Formula, System, Method, Remark, Result
monoclinic (P21/c) HfO2 with Sr on 3.12% of the cation sites and compensating vacancies on 1.56% of the O sites, "clamped to the polar phase's (001) plane at +3% biaxial strain, in its own lowest orientation, one quasi-random Hf31SrO63 cell", r2SCAN+rVV10, -, effective coordination number of strontium 5.7; mean Sr bond length 2.392 Å; effective coordination number of hafnium 6.5; mean Hf bond length 2.127 Å; effective coordination number of oxygen 3.4; mean O bond length 2.132 Å
a-InGaZnO4 cooled at a rate of 3 × 10¹² K/s, "O atom (bonded to 1 In and 2 Ga; 3.16 Å from the defect) at an O vacancy (charge 0; the missing O was bonded to 2 Ga and 2 Zn; nearest metals Ga at 1.5 Å, Zn at 1.8 Å, Zn at 1.9 Å, Ga at 2.4 Å and Zn at 3.5 Å)", HSE06 on r2SCAN geometries, "such values missed their lab check; a learned potential made the glass; the sign means little, as η is near 1", C_Q (e²qQ/h) of ¹⁷O 4.83 MHz
amorphous InZnO_x (In/Zn = 1/3), "Zn atom (bonded to 4 O at 1.95 to 2.06 Å), defect-free, quenched sample 2", r2SCAN, such values missed their lab check; a learned potential made the glass, ⁶⁷Zn quadrupolar coupling constant C_Q 22.6 MHz; EFG asymmetry parameter η 0.74
amorphous In-Ga-Zn oxide (In:Ga:Zn = 2:1:2), "O atom (bonded to 2 In and 2 Zn; 2.95 Å from the defect) at an O vacancy (charge 0; the missing O was bonded to 2 Ga and 1 Zn; nearest metals Ga at 1.4 Å, Ga at 1.7 Å, Zn at 2.0 Å, Zn at 3.0 Å and In at 3.2 Å)", LAK on r2SCAN geometries, such values missed their lab check; a learned potential made the glass, C_Q (e²qQ/h) of ¹⁷O -3.29 MHz
decomposition of adsorbed CHOH to adsorbed CH and adsorbed OH on the Mo(110) surface, -, harmonic transition-state theory on rev-vdW-DF2, this method missed its lab check on barriers, "log10 of the forward rate coefficient in s⁻¹ at 200 °C 11.5; log10 of the forward rate coefficient in s⁻¹ at 300 °C 11.9; log10 of the forward rate coefficient in s⁻¹ at 400 °C 12.1; 300 °C reverse rate constant per site at unit coverages, log10(k/s⁻¹) -7.8"
amorphous GaZnO_x (Ga/Zn = 1/2), "O atom (bonded to 1 Ga and 2 Zn at 1.83 to 1.97 Å), defect-free, quenched sample 1", r2SCAN with semicore states, such values missed their lab check; a learned potential made the glass, C_Q (e²qQ/h) of ¹⁷O 3.77 MHz
the gas-phase dissociative electron attachment e⁻ + ScCl3(CO) → ScCl2(CO) + Cl⁻, -, B2GP-PLYP-D3(BJ)//ωB97X-D3(BJ), not checked against measurements, thermodynamic threshold energy at 0 K 1.42 eV
isolated slab with 6 metal-atom layers built from bulk P21/c ZrO2 in the (001) orientation, with 2 HCl taken up on each face per 27 Å² cell, HSE06 on r2SCAN+rVV10 geometries, not checked against measurements; sensitive to the arrangement of H, "magnitude of the vacuum potential step across the slab 0.01 eV; change in ionization potential relative to the bare film (from the bulk VBM, averaged over both surfaces) 1.41 eV"